Q: What does PET-OMat-S (machine-learned potential) give for Ca<sub>4</sub>Fe (space group Pm-3m) (on the lattice of Ca4Pt) (remark: without LO-TO splitting)?
A: The highest zone-center phonon is 223 cm-1.

Task: estimate the PBEsol+SOC result for FeCd<sub>2</sub>Ag (space group P4/mmm) (+3% biaxial strain in the (001) plane, other dimensions held).
Answer: magnetic moment 0.64 μB/atom

Task: estimate the HSE06 hybrid DFT result for Nb<sub>6</sub>RuAu (space group Pm-3).
Answer: formation energy -0.23 eV/atom

Task: estimate the GGA-PBEsol result for Mg<sub>5</sub>S<sub>3</sub>Se<sub>2</sub> (space group I-4m2).
Answer: lowest optical phonon at the zone centre (negative if imaginary) 57.56 cm⁻¹, mean electronic relative permittivity 4.408, long-wavelength refractive index (mean over directions) 2.100 and birefringence (extraordinary less ordinary index) -0.002

Task: estimate the r2SCAN+D4 result for K2NiF4-type Ca<sub>2</sub>SiO<sub>4</sub> (+2% biaxial strain in the (100) plane).
Answer: theoretical smallest direct gap 5.635 eV

Q: What does DFT-LDA give for wurtzite InAs (space group P63mc) (-1% uniaxial strain along [11-20])?
A: The energy relative to the unstrained cell is 0.598 meV/atom and the uniaxial stress, positive in tension is -0.731 GPa.

Task: estimate the rev-vdW-DF2 result for PtS (space group P4<sub>2</sub>/m) (+1.5% biaxial strain in the (001) plane) (remark: doubtful: the gap is so narrow that the bands may be crossed or inverted).
Answer: theoretical smallest direct gap 0.117 eV
As measured, unstrained PtS (tetragonal, B17, P42/mmc) has an optical gap of 0.8 eV (polycrystal).

Task: estimate the GGA-PBEsol result for Cd<sub>3</sub>PbTe<sub>4</sub> (space group Pmm2).
Answer: theoretical band gap 0.87 eV